When the reaction O-H* + Al(OiPr)3 → O-Al(OiPr)2* + iPrOH (first ligand exchange) on α-cristobalite SiO2(101) at a hydroxyl coverage of 4.9 nm⁻² (one OH per silanol Si) (1.63 nm² cell) is calculated with HSE06-D3(BJ)//r²SCAN+rVV10 (remark: r2SCAN+rVV10 missed its lab check on barriers), the activation barrier (from the adsorbed state) is 0.24 eV, the transition-state energy (relative to the separated reactants) is -1.94 eV, the reverse barrier (from the adsorbed products) is 0.75 eV and the overall barrier (largest rise from any state to a later one, desorption included) is 0.96 eV.